First-principles data

We ran DFT-r2SCAN on SrAg<sub>2</sub>SiSeS<sub>3</sub> (P1) (remark: signs depend on the cell's orientation) and found that its piezoelectric tensor component e<sub>11</sub> is 0.05 C/m2, its piezoelectric tensor component e<sub>12</sub> is -0.08 C/m2, its piezoelectric tensor component e<sub>13</sub> is -0.20 C/m2, its piezoelectric tensor component e<sub>14</sub> is -0.03 C/m2, its piezoelectric tensor component e<sub>15</sub> is 0.01 C/m2 and its piezoelectric tensor component e<sub>16</sub> is -0.02 C/m2.

We ran DFT-r2SCAN on AgAuF6 (P312) (at 300 K) and found that its intragrain lattice thermal conductivity along a for a grain size of 100 nm is 0.91 W m⁻¹ K⁻¹, its b-axis lattice thermal conductivity of a single 100 nm grain is 0.91 W m⁻¹ K⁻¹ and its lattice thermal conductivity along the c axis within a single 100 nm grain is 1.8 W m⁻¹ K⁻¹.

When p-type carriers in Ba<sub>2</sub>La<sub>2</sub>ZnW<sub>2</sub>O<sub>12</sub> (R-3) is calculated with r2SCAN+SOC (remark: The holes are so heavy that they may hop rather than move in bands, which the calculation assumes), the Seebeck coefficient S at T = 900 K and doping concentration 1e+18 cm⁻³ is 842 μV/K, the Seebeck coefficient S at T = 900 K and doping concentration 1e+19 cm⁻³ is 644 μV/K, the Seebeck coefficient S at T = 900 K and doping concentration 1e+20 cm⁻³ is 445 μV/K and the Seebeck coefficient S at T = 900 K and doping concentration 1e+21 cm⁻³ is 245 μV/K.

When cesium thallium vanadium fluoride (Cs<sub>2</sub>TlVF<sub>6</sub>) (R-3m) is calculated with r2SCAN+U and HSE06, the static dielectric constant is 11.

When free carriers (electrons) in alpha-BeCl<sub>2</sub> is calculated with r2SCAN+SOC, the Seebeck coefficient S at T = 900 K and doping concentration 1e+18 cm⁻³ is -606 μV/K, the Seebeck coefficient S at T = 900 K and doping concentration 1e+19 cm⁻³ is -409 μV/K, the Seebeck coefficient S at T = 900 K and doping concentration 1e+20 cm⁻³ is -227 μV/K and the Seebeck coefficient S at T = 900 K and doping concentration 1e+21 cm⁻³ is -102 μV/K.

When the barium 3d core state in barium nitride (BaN<sub>2</sub>) (C2/c) (reference: barium, in space group 229) is calculated with DFT-r2SCAN, the binding energy with respect to E<sub>F</sub> is 779.78 eV, the core-level ΔE<sub>b</sub> is -0.72 eV, the initial-state contribution to the binding energy shift is -1.35 eV and the core-level shift due to final-state effects is 0.64 eV.

We ran DFT-r2SCAN on sodalite-type Li<sub>4</sub>Be<sub>3</sub>(PO<sub>4</sub>)<sub>3</sub>Br and found that its Li-projected ⟨ω<sub>ph</sub>⟩ is 375 cm^-1, its Be-projected ⟨ω<sub>ph</sub>⟩ is 681 cm^-1, its P-projected ⟨ω<sub>ph</sub>⟩ is 661 cm^-1, its O-projected ⟨ω<sub>ph</sub>⟩ is 551 cm^-1 and its Br-projected ⟨ω<sub>ph</sub>⟩ is 87 cm^-1.

When Ca3P4 (Fdd2) (at 300 K) is calculated with DFT-r2SCAN, the 50% thermal conductivity accumulation frequency at 100 nm grain size is 76 cm^-1 and the 90% thermal conductivity accumulation frequency at 100 nm grain size is 156 cm^-1.